DFT results

ZnBeSe2 in P3m1 by r2SCAN meta-GGA => electron mass m* in the basal (ab) plane 0.22 m₀, electron m* (∥ c) 0.18 m₀
Nd3VO4Se3 in Pm by HSE06 hybrid DFT (remark: 4f levels left out) => calculated minimum direct energy gap 2.25 eV
K2Ni2(SO4)3 in P213 by HSE06 hybrid DFT => calculated VBM–CBM gap 5.5 eV
Sr2Ir3PdSb4 in P-4m2 by r2SCAN meta-GGA => Sb 5p PDOS per atom integrated over occupied states 3.5, normalized first moment of the occupied Sb 5p projected density of states about EF -3.93 eV
MgMnSn4 in I4/mcm by r2SCAN meta-GGA => compression modulus 51 GPa
BaSrCa2Au in P4/mmm by r2SCAN meta-GGA => R(450 nm) 57 %, R(550 nm) 49 %, R(633 nm) 58 %, R(650 nm) 58 %
double perovskite LiSr2ReO6 in I4/m by r2SCAN meta-GGA => effective mass of electrons 1.20 m₀
KCoScCl6 in C2 by r²SCAN+U+rVV10 => average partial charge on potassium by Bader partitioning 0.88 e, average partial charge on cobalt by Bader partitioning 1.29 e, average partial charge on scandium by Bader partitioning 2.03 e, average partial charge on chlorine by Bader partitioning -0.70 e
SrAl2TeO6 in C2/c by r2SCAN meta-GGA => stiffness matrix element C46 -5.0 GPa
TlIn2NpO8 in Cmmm by r2SCAN meta-GGA => E_above_hull 64 meV atom⁻¹, cohesive energy per atom 4.69 eV atom⁻¹, crystal density 8.10 g/cm^3, energy of formation including the spin-orbit interaction -1.887 eV atom⁻¹
HfTa2Cr8Al in P3m1 by r2SCAN meta-GGA => net magnetization 0.0 μB per atom
CaGdPd4In2 in P-6m2 by r2SCAN meta-GGA => density of states at the Fermi energy 0.50 per eV per atom
Ca2GaNbO6 in C2/m by r2SCAN meta-GGA => E_above_hull 18 meV atom⁻¹, cohesive energy per atom 6.00 eV atom⁻¹, crystal density 4.88 g/cm^3
BiZr4Te3 in Pmmn by r²SCAN+rVV10 => calculated VBM–CBM gap 0.0 eV
La6RhIr2Pt in R3 by r2SCAN meta-GGA => Ir 5d PDOS per atom integrated over occupied states 8.0, normalized first moment of the occupied Ir 5d projected density of states about EF -2.70 eV, Pt 5d PDOS per atom integrated over occupied states 8.9, normalized first moment of the occupied Pt 5d projected density of states about EF -3.78 eV
Sc2MgAg3 in P-3m1 by r2SCAN meta-GGA => average QTAIM atomic volume of Sc 11.9 Å^3, average QTAIM atomic volume of Mg 6.6 Å^3, average QTAIM atomic volume of Ag 28.4 Å^3